Computed values

| Crystal | Space group | Theory | Calculated smallest valence-to-conduction band gap at the same k-point [eV] |
|---|---|---|---|
| InGa4P5 | I-4m2 | DFT (r2SCAN) | 1.739 |
| CdHgCa2S4 | P3m1 | HSE06@PBE | 1.714 |